Ag2 F8 La1 Sc1 (#139) by DFT-PBEsol → Debye temperature ΘD from the average sound velocity 302.5 K
Ba2 Bi3 P1 Zn4 (#21), under biaxial strain of +1.5% in the (001) plane by PET-MAD-S 1.6 (machine-learned potential) (remark: doubtful: it relaxed to a cell whose proportions differ from the given one's by over 8%) → average volume per atom 27 Å^3/atom
Fr3At2IBr3Cl3 (Cm) by DFT-HSE06 → computed band gap 2.9 eV
Na2 O4 Te1 (#121) by DFT-PBEsol → lowest zone-center optical phonon frequency (negative if imaginary) 112.8 cm^-1, relative permittivity εr (electronic contribution, averaged over directions) 2.338, directionally averaged long-wavelength refractive index 1.529, birefringence Δn (ne − no) 0.018
As1 P1 S4 Sc6 (#12) by r²SCAN+rVV10 → formation energy from the elements -2.1 eV/atom
B1 Cl1 S1 (#11) by rVV10 (remark: without LO-TO splitting) → highest phonon wavenumber at q = 0 (without LO–TO splitting) 890 cm^-1
Ag1 Cu1 Sc1 Zn1 (#216) by DFT (LDA) → electronic density of states near the Fermi level (within about 0.2 eV) 0.596 states/eV per atom, average Fermi velocity 5.093 10⁵ m/s
B1 Cl2 F1 (#63) by rVV10 → lowest zone-center optical phonon frequency (negative if imaginary) 32.11 cm^-1